DFT results

Calculations on BaCrCuAs2 in I-4m2 with r2SCAN yield a G of 29.2 GPa, an elastic modulus of 75.3 GPa, a Poisson coefficient of 0.29, a crystal density of 6.06 g/cm^3, a bulk modulus of 58.9 GPa and an elastic anisotropy (universal index) of 0.45. Calculations on Rh$_6$Y$_5$Ca in Immm, #71 with r2SCAN yield a volume per atom of 19.8 Å³/atom. With r2SCAN+rVV10, we obtain for UHgSr$_2$S$_5$ in Cmc2$_1$, #36 an E$_f$ of -1.75 eV/atom. With r2SCAN+rVV10, we obtain for ICl in P21/c an electron density-of-states effective mass of 3.6 m_e, an effective density of states for electrons at T = 300 K of 1.7e+20 cm^-3, an E$_{CB2}$ − E$_{CB1}$ of 0.00 eV, a m$_h$ of 3.1 m_e, a m*$_{DOS}$,h of 4.8 m_e and a VB effective density of states at 300 K of 2.7e+20 cm^-3.